Computed values

Formula, Symmetry, Functional, Magnetic moment [Bohr magnetons per atom]
KAs4O6Cl, "P6/mmm, hexagonal", HSE06+D3, 0.00
Cs2S, P-3m1, r²SCAN+rVV10, 0.00
SnSc2Se4, "Pnma, orthorhombic", r²SCAN+rVV10, 0.00
Sr2InO3Cl, P4/nmm, r²SCAN+rVV10, 0.00
Hf3Te2, I4/mmm, DFT (r2SCAN), 0.00
As2O3 (arsenious oxide), "I-43d, cubic", DFT (r2SCAN), 0.00
CuI (copper monoiodide), "Pnma, orthorhombic", HSE06+D3, 0.00
LiCa3SbO6, R-3c, DFT (r2SCAN), 0.00